Simulation summary

We ran perturbation theory (r²SCAN) on BaAg2GeS4 (P3121) and found that its ion-clamped dielectric constant passed to AMSET is 5.8.
We ran ensemble Monte Carlo (on r²SCAN's valleys corrected by HSE06) on chalcopyrite MgSiAs2 (I-42d) and found that its electric field to reach 90% of the maximum electron drift velocity is 31 kV/cm, its MC-simulated electron mobility μn along the applied field is 560 cm2/V·s, its mean electron energy ⟨E⟩ (F = 100 kV/cm) is 0.349 eV, its average electron transit velocity for the first 50 nm traveled in a 100 kV/cm field is 1.65 10⁷ cm/s and its electron vd (100 kV/cm) is 0.92 10⁷ cm/s.
We ran r²SCAN+rVV10 on hexagonal Ta3Bi2S6 (P63/mcm) and found that its K0 is 79 GPa.
As measured, GaP0.5As0.5 (alloy, F-43m) has a thermal conductivity of 14 W/(m K) (polycrystal, 273 K, Te-, Se- or Si-doped, n = 2-4e18 cm-3). When chalcopyrite Ga2AsP is calculated with r²SCAN+rVV10, the r2SCAN phonon thermal conductivity in the a direction at room temperature from Boltzmann transport theory is 41.89 W m-1 K-1, the lattice thermal conductivity along the b axis at room temperature (BTE, r2SCAN) is 41.89 W m-1 K-1, the κL along c at room temperature (r2SCAN-BTE) is 40.54 W m-1 K-1, the r2SCAN BTE mean free path Λ50 at 50% thermal conductivity accumulation at room temperature is 480.3 nm, the κL (avg., isotopically pure, 300 K, r2SCAN-BTE) is 42.48 W m-1 K-1 and the r2SCAN BTE 4ph share of heat-carrying phonon scattering at room temperature is 9.0 %.
We ran Boltzmann equation in r²SCAN, with S's mass set to 79 on tetragonal Ga2GeS (I-42d) (temperature: 300, mass of: S, mass: 79.0) and found that its relative coherence contribution to the lattice thermal conductivity at room temperature (BTE, r2SCAN, one element's mass changed) is 2.00 %, its four-phonon contribution to the total scattering rate of heat-carrying phonons at room temperature with one element's mass modified (BTE, r2SCAN) is 8.3 %, its phonon mean free path at 50% cumulative lattice thermal conductivity at room temperature (BTE, r2SCAN, one element's mass changed) is 80.0 nm, its BTE-calculated LTC along the a axis at room temperature using r2SCAN with one element assigned a different mass is 9.32 W m-1 K-1, its r2SCAN lattice thermal conductivity κ_lat in the b direction at room temperature from the Boltzmann transport equation with one element's mass altered is 9.32 W m-1 K-1 and its lattice thermal conductivity along the c axis at room temperature (BTE, r2SCAN, one element's mass modified) is 8.95 W m-1 K-1.
When TiV6Mo5 (Cmmm) is calculated with r²SCAN+rVV10, the plasma frequency anisotropy ωp,mid/ωp,max along the principal axes is 0.86, the solar absorptivity of a planar surface is 33 %, the visible light transmittance of a film 10 nm thick is 15 %, the quasi-static Q_LSPR (−ε1/ε2) at 633 nm is 0.03, the reflectivity R(λ = 633 nm) is 59 % and the difference in %R between polarizations (λ = 633 nm) is 1 points.
We ran r²SCAN on orthorhombic Cu4Te5Se (Pmmn) and found that its formation energy is -0.01 eV/atom.
We ran a search for other structures (r²SCAN, from learned potentials' guesses) on rhombohedral Al3Ni4Ta (R-3m) and found that its energy of the lowest-lying other polymorph found by crystal structure prediction with respect to the given structure is -16 meV per atom.